First-principles data

polar Pca2_1 Hf0.5Zr0.5O2(111) slab between the (0001) faces of two ruthenium electrodes shorted together, 6 cation planes thick, ordered alloy, hcp Ru strained to fit the film, abrupt single-domain model, polarization counted from cubic fluorite, with 1/2 O added for each outermost cation at its top interface, polarized away from the top interface, at the interface that the polarization points toward
functional: r2SCAN+rVV10
remark: not checked against measurements
areal density of contacts from the film's Hf to the electrode's Ru: 13.3 per nm²
shortest length of contacts from the film's Hf to the electrode's Ru: 3.02 Å
mean length of contacts from the film's Hf to the electrode's Ru: 3.32 Å